DFT results

Crystal, Case, Method, Remark, "Core-level W 4f7/2 binding energy (from the Fermi level, calibrated to one measured line) [eV]", Core-level W 4f7/2 binding-energy shift (relative to the substrate's own line) [eV]
clean W(110), "surface W atom (bonded to 10 W, and to C of the adsorbate; level with the adsorbate-free surface's top heavy atom) beside the adsorbed product of the step NMe2* → NMe* + CH3* (earlier: NMe2 is adsorbed alone), adsorbate coverage of 0.88 per nm²", RPBE ΔSCF on r2SCAN+rVV10 geometries, "its lab check passed, but had no case like this; the product may have lower forms", 31.21, -0.18